Crystal & Symmetry & Functional & Result \\
\hline
Tl2ReI2Cl4 & C2/m & r²SCAN+rVV10 & main component V$_{zz}$ of the EFG tensor at Tl 6.95 ×10²¹ V/m²; EFG asymmetry parameter η at the Tl site 0.01; main component V$_{zz}$ of the EFG tensor at Re 13.2 ×10²¹ V/m²; EFG asymmetry parameter η at the Re site 0.04; abs(C$_Q$) for Re 620 MHz; highest nuclear quadrupole resonance frequency of rhenium 186 MHz \\
tetragonal Hf$_2$Pt$_9$Sc & P4/mmm & r2SCAN meta-GGA & reflectance at 450 nm 59 %; reflectance at 550 nm 54 %; reflectance at 633 nm 60 %; reflectance at 650 nm 59 % \\
monoclinic CeN$_4$NpSr$_2$ & P2/m & r²SCAN shifted to the HSE06 gap & theoretical onset–gap separation (E$_{onset}$ − E$_{gap}$) 0.03 eV; photon energy at which the direct absorption coefficient reaches 10 μm⁻¹ 1.43 eV; 589 nm absorption coefficient due to k-conserving transitions 12 per μm; ideal PCE at 0.5 μm absorber thickness (direct transitions only) 29.7 % \\
rhombohedral potassium hexafluoroiridate(V) & R$\bar{3}$ & r²SCAN shifted to the HSE06 gap & ordinary refractive index at 589 nm 1.09; real part of the refractive index for E ∥ c at 589 nm 1.19 \\